* conversion of H2O and SiH(OH)2(SiH3) to Si(OH)3(SiH3) and H2 in an aqueous medium, purely implicit solvation in pure water, undissociated molecules at 1 M: ωB97M-V/SMD//B3LYP-D4 (remark: checked against only a few measurements) Gibbs free energy of reaction at 25 °C -91.1 kJ mol⁻¹, electronic reaction energy -79.8 kJ mol⁻¹
* XeF2 on Si(100)-(2×1) where every dimer carries one OH on one atom and one H on the other, the OH always on the same side of the row, associative (non-dissociative) adsorption at 0.85 nm⁻²: HSE06-D3//r2SCAN+rVV10 (remark: not checked against measurements; at best metastable, as a reacted form is lower in r2SCAN+rVV10) energy of adsorption, negative when adsorption is favorable -0.45 eV
* TiO2 in the rutile structure with Al on 2 of the Ti sites and 1 O site left vacant in 16 formula units, (100) film, biaxial strain ε = +1%, minimum-energy configuration among those sampled, P1: HSE06 on r2SCAN+rVV10 geometries (remark: not checked against measurements; the rutile cell can't hold a distortion that may lower it) calculated band gap Eg 3.55 eV
* intermediate in the aqueous cleavage of the Si-N bond of Si(NHSiH3)3-NH2 (a cluster model of silicon nitride) by H2PO4⁻, 3 further explicit waters, etchant at 1 mol/L, associative path; at this point: adduct: ωB97M-V/SMD//B3LYP-D4 Wiberg bond index of the Si–N bond to the leaving group 0.37, partial charge on the central Si from IAO population analysis 1.70 e, IAO partial charge of the leaving nitrogen atom -0.77 e, WBI(Si–O, new bond) 0.51
* aqueous conversion of [Ru(C2H5O7P2)(H2O)4] (octahedral, doublet, ligand bound by 2 phosphoryl O, protonated at alcohol O and phosphoryl O) to [Ru(C2H6O7P2)(OH)(H2O)3] (octahedral, doublet, ligand bound by 2 phosphoryl O, protonated at alcohol O and phosphoryl O ×2), balanced by liquid water; ligand, in any protonation state: 1-hydroxyethane-1,1-diphosphonate: LC-ωPBE-D3(BJ)/SMD//B3LYP-D4 with no outer waters (remark: not checked against measurements) standard Gibbs free energy change at 25 °C 5.0 kJ mol⁻¹
* Si3Ge (P-4m2) doped with phosphorus to 1.5×10²¹ atoms/cm³ (occupying 4.17% of the Si sites), ordered alloy, periodic array of neutral dopants, site beside 4 Si, at the undoped r2SCAN lattice, site symmetry -42m, no spin-orbit coupling: LAK on r2SCAN geometries (remark: not checked against measurements; another form is close in energy, and other methods may prefer it) number of conduction electrons per impurity atom 1
* gaseous InCl2(NHtBu), name: (tert-butylamido)dichloroindium: PBE0-D3(BJ)//ωB97X-D3(BJ) (remark: not checked against measurements) vertical ionization energy 8.84 eV, vertical EA 0.47 eV, EA_ad 1.75 eV, first VDE of the corresponding monoanion 2.94 eV
* alpha-quartz silica, iron-for-silicon substitution (FeSi), charge +1, spin 3/2, about C2 symmetry, nucleus: Si with 4 O at 1.60 to 1.69 Å, 3.13 Å from the atom with the most spin, mean of 2 alike: PBEsol on HSE06 geometries spin density integrated over the atom's Voronoi cell 0.011 electrons
* fluorine-on-oxygen substitutional defect in amorphous indium-gallium-zinc oxide (In:Ga:Zn molar ratio of 2:1:3), averaged across sites: HSE06 (relaxed in HSE06) (remark: a learned potential made the glass; not checked against measurements) ΔE_rxn of O vacancy filling (½F2 reference, charge 0 → +1, EF = EC, negative when favored) -4.38 eV
* gaseous SnMe3(NEt2)⁺, doublet, cation of: (diethylamido)trimethyltin: ωB97X-D3(BJ) zero-point energy 6.771 eV
* isolated platinum adatom at a B step on Pt(111): transition-state theory on PBEsol (remark: the same calculation in r2SCAN+rVV10 missed its lab check on barriers; the prefactor is assumed, and may be tenfold off) exchange rate per path for step descent at 25 °C 0.37 s⁻¹, exchange rate per path for step descent at 100 °C 130 s⁻¹, exchange rate per path for step descent at 250 °C 110000 s⁻¹, exchange rate per path for step descent at 400 °C 4.4e+06 s⁻¹
* interstitial H in amorphous In-Zn oxide (In:Zn = 5:1), mean over sites: DD-PBE0 + transition-state theory with r2SCAN prefactors (remark: a learned potential made the glass; not checked against measurements; in r2SCAN it would probably ionise first at most sites; a larger cell would probably lower r2SCAN's barrier at some sites) log10 of the hop rate (s⁻¹) for the lowest-barrier H jump between metal atoms, charge state -1, 100 °C 1.8, log10 of the hop rate (s⁻¹) for the lowest-barrier H jump between metal atoms, charge state -1, 250 °C 5.0, log10 of the hop rate (s⁻¹) for the lowest-barrier H jump between metal atoms, charge state -1, 400 °C 6.8
* gaseous tris(dimethylamido)aluminium (Al(NMe2)3), C atom (bonded to 3 H and N; one of 6 alike), molecule in isolation: PBEsol ΔSCF on r2SCAN+rVV10 geometries (remark: its lab check passed, but lacked some of these elements) EB(C 1s) (E_vac = 0, calibrated to one experimental line) 291.03 eV, C 1s binding energy shift relative to C bonded to 4 H in gas-phase CH4 0.19 eV
* Cu [Fm-3m], Ir on Cu's site at the extrinsic stacking fault on (111): PBEsol on r2SCAN geometries (remark: not checked against measurements) segregation energy at the site closest to the fault plane (negative = bound) 0.027 eV, E_seg at the most stable site near the fault, negative for binding 0.009 eV
* cubic cobalt aluminide [Pm-3m, #221], free-standing (110) nanofilm (thickness 0.8 nm), 4 atomic layers thick, top surface covered by an ordered hydrogen overlayer at 8.9 atoms nm⁻²: DFT-PBEsol vertical distance of hydrogen above the slab's uppermost atom 0.88 Å, smallest H adatom–Co nearest-neighbour separation 1.71 Å
* interstitial H near the interface of Al2O3 on GaN(0001), 4.6 Å into the amorphous Al2O3 from interface 2, the N face, (000-1), of GaN against Al2O3, bonded to 1 O at charge +1, bonded to 1 Al at charge -1: DFT-HSE06 (remark: one site in one model; a metastable level; this method missed its lab check; includes rebonding) optical (vertical) defect level for charge 0 → -1, referenced to the valence band edge of GaN 3.26 eV, relaxation energy after the vertical transition from charge 0 to -1 2.13 eV, mass-weighted atomic displacement on charge capture or emission, ΔQ (0/-1) 4.0 amu^½ Å